First-principles data

Compound, Space group, System, Method, Volume per atom [Å3/atom]
Al10MgO16, No. 160, -, PET-OMAD-S (machine-learned potential), 9.4
ordered Ba0.5Sr0.5AgAs0.5Sb0.5, No. 44, -, r2SCAN, 28.4
Mo4Nb2W, No. 42, under uniaxial strain of +2.4% in the [010] direction, PET-OMAD-S (machine-learned potential), 16.1
CrN4Ti4, No. 87, +2.4% equibiaxial strain in (001), HSE06, 10.6
CS2, No. 136, at p = 4 GPa, rVV10, 20.2
ordered CsMg0.5Zn0.5P, No. 115, -, PBEsol, 27.0
LuScSi, No. 139, -, BEEF-vdW, 21.7
ordered Ta0.5Nb0.5Zn2Tl, No. 123, +0.5% equibiaxial strain in (110), r2SCAN, 17.2